- 1T-PtTe2(11-20) slab, film thickness 10.1 Å: PBEsol (remark: doubtful) electronic DOS in a window of about ±0.2 eV centered on the Fermi energy 0.414 states/eV per atom
- hexagonal NiSb: LDA electronic DOS in a window of about ±0.2 eV centered on the Fermi energy 0.510 states/eV per atom, average Fermi velocity 6.107 10⁵ m/s
- TiMoSi2(010) slab in P-6m2, No. 187, film thickness 4.4 Å: LDA electronic DOS in a window of about ±0.2 eV centered on the Fermi energy 0.900 states/eV per atom
- LaGa2, (11-20)-oriented film, slab thickness of about 8 Å: PBE (remark: doubtful: the cell isn't fully relaxed) electronic DOS in a window of about ±0.2 eV centered on the Fermi energy 0.920 states/eV per atom
- Ta2GaC, (10-10)-oriented film, film thickness ~8 Å, plane indexed on the ordered lattice, Li replacing the outermost Ga atoms: PBEsol electronic DOS in a window of about ±0.2 eV centered on the Fermi energy 0.542 states/eV per atom
- CuSi2P3(11-20) slab in P3m1, No. 156, film thickness 7.5 Å: LDA electronic DOS in a window of about ±0.2 eV centered on the Fermi energy 0.488 states/eV per atom
- MoFeP(100) slab in Pnma, No. 62, film thickness 5.9 Å: PBE (remark: doubtful) electronic DOS in a window of about ±0.2 eV centered on the Fermi energy 1.477 states/eV per atom
- tetragonal rutile VO2(100) slab, film thickness 13.7 Å: r2SCAN electronic DOS in a window of about ±0.2 eV centered on the Fermi energy 0.364 states/eV per atom, near-EF spin polarization 100 %, largest atomic spin magnetic moment 1.059 μ_B
- ZrVC2 in R-3m, (10-10) surface, 3.6 Å film: PBE electronic DOS in a window of about ±0.2 eV centered on the Fermi energy 0.382 states/eV per atom
- Fe, (0001)-oriented film, t ≈ 10 Å, outermost Fe atoms replaced with Ni: PBE (remark: doubtful) electronic DOS in a window of about ±0.2 eV centered on the Fermi energy 1.441 states/eV per atom, near-EF spin polarization -20.55 %, largest atomic spin magnetic moment 1.342 μ_B
- LiCu3 in I4/mmm, No. 139: WC electronic DOS in a window of about ±0.2 eV centered on the Fermi energy 0.310 states/eV per atom, average Fermi velocity 8.771 10⁵ m/s
- θ-TaN in P-6m2: WC electronic DOS in a window of about ±0.2 eV centered on the Fermi energy 0.035 states/eV per atom
- HfWN2 in P-6m2, (11-20) surface, 7.3 Å film: PBE electronic DOS in a window of about ±0.2 eV centered on the Fermi energy 0.294 states/eV per atom
- NbNiSi(110) slab in F-43m, No. 216, film thickness 9.8 Å: PBE electronic DOS in a window of about ±0.2 eV centered on the Fermi energy 0.413 states/eV per atom
- NiMg in Pm-3m, (110) surface, 12.8 Å film: LDA electronic DOS in a window of about ±0.2 eV centered on the Fermi energy 0.530 states/eV per atom
- Ti(001) slab in Fm-3m, No. 225, film thickness 8.2 Å: PBEsol electronic DOS in a window of about ±0.2 eV centered on the Fermi energy 1.848 states/eV per atom
- ordered Ta0.5Nb0.5C(11-20) slab in R-3m, No. 166, film thickness 6.3 Å: PBEsol electronic DOS in a window of about ±0.2 eV centered on the Fermi energy 0.429 states/eV per atom
- FeB-type TiSi: PBE electronic DOS in a window of about ±0.2 eV centered on the Fermi energy 0.297 states/eV per atom
- ordered W0.5Mo0.5, (010)-oriented film, film thickness ~9 Å, {110}-oriented with respect to the parent cubic axes, Nb in place of the outermost Mo: LDA electronic DOS in a window of about ±0.2 eV centered on the Fermi energy 0.710 states/eV per atom
- L10 FePd in P4/mmm, (110) surface, 5.7 Å film: PBEsol electronic DOS in a window of about ±0.2 eV centered on the Fermi energy 1.008 states/eV per atom, near-EF spin polarization -64.70 %, largest atomic spin magnetic moment 3.164 μ_B
- ordered TiGe0.5Si1.5(010) slab in P2/c, No. 13, film thickness 8.3 Å: r2SCAN electronic DOS in a window of about ±0.2 eV centered on the Fermi energy 0.517 states/eV per atom
- VNbO4 in I-4m2: PBE electronic DOS in a window of about ±0.2 eV centered on the Fermi energy 0.548 states/eV per atom, near-EF spin polarization 89.75 %, largest atomic spin magnetic moment 1.674 μ_B
- C40 NbSi2: PBEsol electronic DOS in a window of about ±0.2 eV centered on the Fermi energy 0.391 states/eV per atom
- RuNiGe2(100) slab in P2_1, No. 4, film thickness 4.8 Å: PBE electronic DOS in a window of about ±0.2 eV centered on the Fermi energy 0.453 states/eV per atom
- L10 PdPt in P4/mmm: r2SCAN electronic DOS in a window of about ±0.2 eV centered on the Fermi energy 1.793 states/eV per atom, average Fermi velocity 3.345 10⁵ m/s
- NiAl in R-3m, No. 166: PBE electronic DOS in a window of about ±0.2 eV centered on the Fermi energy 0.397 states/eV per atom, average Fermi velocity 6.332 10⁵ m/s
- face-centered cubic Li(110) slab, film thickness 6.1 Å: PBEsol electronic DOS in a window of about ±0.2 eV centered on the Fermi energy 0.580 states/eV per atom
- ScAgGe(10-10) slab in P-62m, No. 189, film thickness 3.9 Å: PBEsol electronic DOS in a window of about ±0.2 eV centered on the Fermi energy 1.076 states/eV per atom
- NiSe(11-20) slab in R3m, No. 160, film thickness 14.8 Å: PBE electronic DOS in a window of about ±0.2 eV centered on the Fermi energy 0.510 states/eV per atom
- Ni2GeSi in Pmc21, (010) surface, 5.6 Å film: optB86b-vdW electronic DOS in a window of about ±0.2 eV centered on the Fermi energy 0.613 states/eV per atom
- PdIn2(010) slab in I4/mmm, No. 139, film thickness 5.5 Å: r2SCAN (remark: doubtful) electronic DOS in a window of about ±0.2 eV centered on the Fermi energy 0.395 states/eV per atom
- anti-CdI2-type Ag2F(11-20) slab, film thickness 5.9 Å: r2SCAN electronic DOS in a window of about ±0.2 eV centered on the Fermi energy 0.142 states/eV per atom